Computed values

We ran r2SCAN+rVV10 on the reaction O-[C4H12NSi]* + HfCp(OMe)3 → O-Hf(C5H5)(OMe)2* + [C4H12NSi]OMe (HfCp(OMe)3 = (cyclopentadienyl)trimethoxohafnium) at a full inhibitor layer of bis(dimethylamino)dimethylsilane (bound by SiMe2(NMe2)2 + H* → SiC4H12N* + C2H7N; 2.1 per nm²) on amorphous SiO2 surface with an OH density of 4.1 nm⁻² (in-plane cell area 1.45 nm²) (remark: not checked against measurements; one patch of a glass that a learned potential made; the slab has a lower form) and found that its reaction energy (from the separated reactants to the adsorbed products) is -0.02 eV.
When the aqueous cleavage of the Si-O bond of Si(CH2Cl)(OH)2-OSiH3 (a cluster model of a low-k film or a silane's monolayer) by HF with H3O⁺ (1 M pre-complexed etchant, +3 explicit H2O, associative route) is calculated with PBE0-D3(BJ)/SMD//B3LYP-D4 (remark: this method missed its lab check; in ωB97M-V/SMD it lies below a neighboring minimum, so is no barrier from that side), the Gibbs energy of the second transition state relative to the separated reactants (H transfer, 25 °C) is 47.1 kJ/mol.